DFT results

| formula | space group | case | method | remark | result |
|---|---|---|---|---|---|
| triclinic C8H8DyNO9(100) | P-1 | top layer H (out of HO), then H, H, O (out of HO) and CH | r²SCAN+rVV10 | - | outward shift δz of outer H atoms with respect to mid-slab -0.24 Å |
| monoclinic AuGeAs | C2 | Te-on-As substitution | DD-RSH-CAM | - | trap level E_t − E_v (1+/0) 0.26 eV; trap depth E_c − E_t (1+/0) 0.00 eV |
| monoclinic La2YRhO6 | P2_1/c | vacancy on the Rh sublattice | r²SCAN with HSE06 band edges | further charges may be stable | trap level E_t − E_v (2-/3-) 0.87 eV; trap depth E_c − E_t (2-/3-) 2.76 eV |
| Ca2MgWO6 | P21/c | (10-1) surface, ending in O over O, from the bulk band edges | r²SCAN | - | VBM depth below vacuum 7.27 eV |
| orthorhombic SbAsSe3 | Pnma | Se-on-As antisite | HSE06 | further charges may be stable | trap level E_t − E_v (1+/1-) 0.53 eV; trap depth E_c − E_t (1+/1-) 0.40 eV |
| InGaZnO4 | P2/m | vacancy of In next to interstitial H, an ordered alloy | HSE06 | - | net magnetic moment of the defect with charge -1 1 μB; net magnetic moment of the defect with charge -2 0 μB |
| γ-GaSe | R3m | Ga vacancy, site 3a at 0 0 0.1 | HSE06 | further charges may be stable | emission FWHM at 300 K for hole capture in charge state -2 0.36 eV |
| orthorhombic Li2Mg2(SO4)3 | Pbcn | Al-on-Mg substitution, optimal growth conditions for forming the defect | r²SCAN with HSE06 band edges | - | formation energy with the Fermi level at midgap 1.68 eV |
| Na2Se3 | Pnma | self-trapped hole | r²SCAN | no self-trapped carrier was found | stabilisation energy of the self-trapped state 0.00 eV |
| monoclinic Hg2P2Se6 | C2/c | - | HSE06 | - | theoretical monolayer bandgap E_g 2.28 eV |
| tetragonal ordered Ta0.375Nb0.625(100) | P4/mmm | top layer Ta2Nb2, then TaNb3 | r²SCAN | - | vacuum work function 3.60 eV |
| Zr3SnO8 | P-43m | (111) surface, ending in O over 3 O, from the bulk band edges | r²SCAN | - | electron affinity (EA) 2.94 eV |
| orthorhombic SrY2O4 | Cmcm | N-on-O substitution, on the 4a site, fractional coordinates 0, 0, 0 | r²SCAN with HSE06 band edges | - | trap level E_t − E_v (1+/0) 0.96 eV; trap depth E_c − E_t (1+/0) 3.73 eV; trap level E_t − E_v (0/1-) 2.10 eV; trap depth E_c − E_t (0/1-) 2.60 eV |
| tetragonal BaGe2As2 | P4_2mc | vacancy on the Ba sublattice, 2a site at x = 0, y = 0, z = 0, growth conditions giving the lowest defect formation energy | r²SCAN+rVV10 with HSE06 band edges | - | formation energy with the Fermi level at midgap 0.30 eV |
| InGaSe3 | Cmc21 | - | HSE06 | - | theoretical monolayer bandgap E_g 2.18 eV |
| CuAu-I-type MnPt | - | dilute-limit Sn incorporation | r²SCAN | it replaces Mn; with a chemical potential of -1.23 eV for the replaced atom | solution energy referenced to the solute's elemental chemical potential 0.21 eV |